MoSeTe (Pm), Sb substituting for Te (site 3 of 4), 25% Sb by DFT (LDA) => N(E) within ~0.4 eV of EF 0.454 states/eV per atom
Pt by DFT-PBEsol => N(E) within ~0.4 eV of EF 1.474 states/eV per atom